Computed values

Calculations on Zr4CN3 (Pm-3m) with PBEsol (remark: doubtful) yield a DOS near EF (about ±0.4 eV) of 0.289 states/eV per atom. With PBE, we obtain for the Rh_Ca⁰ defect in C15 CaRh2 (supercell of 24 atoms) a DOS near EF (about ±0.4 eV) of 1.144 states/eV per atom. With r2SCAN, we obtain for a neutral H interstitial in HfVN2 (P-6m2) (32-atom cell) (remark: doubtful: a missing or small moment may come from starting with too little spin, or none) a DOS near EF (about ±0.4 eV) of 0.599 states/eV per atom. With PBEsol, we obtain for the Cu_Ni⁰ defect (site 1 of 3) in Al2 Cu3 Ni3 (P-4m2, #115) (supercell of 32 atoms) a DOS near EF (about ±0.4 eV) of 0.393 states/eV per atom. With PBEsol, we obtain for the B_C defect in rock-salt titanium monocarbide (Fm-3m, #225) (1 out of 16) a DOS near EF (about ±0.4 eV) of 0.180 states/eV per atom. With PBEsol, we obtain for Zn substituting for Ni in CoNi3Si8 (Pm-3m) (1 in 6) a DOS near EF (about ±0.4 eV) of 0.278 states/eV per atom. With rSCAN, we obtain for bcc molybdenum a DOS near EF (about ±0.4 eV) of 0.602 states/eV per atom. With PBEsol, we obtain for Na1 Th1 (Cmmm, #65) a DOS near EF (about ±0.4 eV) of 1.120 states/eV per atom.